First-principles data

Crystal  Symmetry  System  Functional  Calculated energy band gap [eV]
SnGeSi$_{2}$O$_{8}$  P1  under uniaxial strain of +1.6% in the [001] direction  PBE+D3(BJ)  2.9